Computed values

- decomposition of surface-bound SiH3Br to surface-bound SiH3 and bromine adatom on Mo(110): harmonic transition-state theory on rev-vdW-DF2 (remark: this method missed its lab check on barriers; it probably has a faster way to split; no saddle, as the path falls straight to the products) log₁₀ of the forward rate constant k_f (s⁻¹) at 200 °C 11.5, log₁₀ of the forward rate constant k_f (s⁻¹) at 300 °C 11.7, log₁₀ of the forward rate constant k_f (s⁻¹) at 400 °C 11.8, common logarithm of the rate constant of the back reaction in s⁻¹ per site, at 300 °C and unit coverages 1.2, log10 of the probability of reaction per surface impingement from the gas at 300 °C 0.0
- the reaction Ru(CH2CHCHCH2)(PhEt)* → Ru(CH2CHCCH2)(PhEt)* + H* on Ru(10-15), PhEt: ethylbenzene: harmonic transition-state theory on RPBE//rev-vdW-DF2 log₁₀ of the forward rate constant k_f (s⁻¹) at 200 °C 5.7, log₁₀ of the forward rate constant k_f (s⁻¹) at 300 °C 6.9, log₁₀ of the forward rate constant k_f (s⁻¹) at 400 °C 7.7, common logarithm of the rate constant of the back reaction in s⁻¹ per site, at 300 °C and unit coverages -1.9, log10 of the probability of reaction per surface impingement from the gas at 300 °C 0.0
- decomposition of surface-bound OSiO to surface-bound SiO and oxygen adatom on Ir(111): harmonic transition-state theory on RPBE//rev-vdW-DF2 log₁₀ of the forward rate constant k_f (s⁻¹) at 200 °C 4.7, log₁₀ of the forward rate constant k_f (s⁻¹) at 300 °C 6.3, log₁₀ of the forward rate constant k_f (s⁻¹) at 400 °C 7.4, common logarithm of the rate constant of the back reaction in s⁻¹ per site, at 300 °C and unit coverages 6.1
- SiCl2N(CH3)2* dissociation to SiClN(CH3)2* and Cl* on C54-phase TiSi2(131) with mixed Si/Ti termination (indexed with a < b < c): harmonic transition-state theory on RPBE//rev-vdW-DF2 (remark: a reactant or product has no intact minimum) log₁₀ of the forward rate constant k_f (s⁻¹) at 200 °C 12.4, log₁₀ of the forward rate constant k_f (s⁻¹) at 300 °C 12.5, log₁₀ of the forward rate constant k_f (s⁻¹) at 400 °C 12.5
- reaction Ru(cyclo[C(CHCH3)CHCHCHCH])* → Ru* + cyclo[C(CHCH3)CHCHCHCH]* on Ru/Si-terminated CsCl-type RuSi(110): harmonic transition-state theory on r²SCAN+rVV10//rev-vdW-DF2 (remark: the same calculation in rev-vdW-DF2 missed its lab check on barriers) log₁₀ of the forward rate constant k_f (s⁻¹) at 200 °C -8.0, log₁₀ of the forward rate constant k_f (s⁻¹) at 300 °C -4.2, log₁₀ of the forward rate constant k_f (s⁻¹) at 400 °C -1.6, common logarithm of the rate constant of the back reaction in s⁻¹ per site, at 300 °C and unit coverages 6.9
- reaction of adsorbed Al(N(CH3)2)2 with adsorbed NiCl2 to give adsorbed Al(N(CH3)2)2Cl and NiCl on the Al/Ni-terminated (110) surface of NiAl: harmonic transition-state theory on rev-vdW-DF2 (remark: this method missed its lab check on barriers; a lower minimum lies just before the saddle) log₁₀(k_1/s⁻¹), forward step, per site with θ = 1 for each adsorbed reactant, T = 200 °C 13.0, log₁₀(k_1/s⁻¹), forward step, per site with θ = 1 for each adsorbed reactant, T = 300 °C 13.1, log₁₀(k_1/s⁻¹), forward step, per site with θ = 1 for each adsorbed reactant, T = 400 °C 13.1